First-principles data

- clean Ru(0001) surface, tetrakis(ethylmethylamido)hafnium adsorbed on a full inhibitor layer of butanethiol (bound by BuSH → C4H9S* + ½ H2; 5.7 per nm²), 1.57 nm² surface unit cell: r2SCAN+rVV10 shortest H···H distance between the molecule and an inhibitor 2.23 angstrom, precursor Hf height relative to the top of the undisturbed layer (highest heavy atom) 4.1 angstrom, net Bader charge of the adsorbed molecule 0.01 e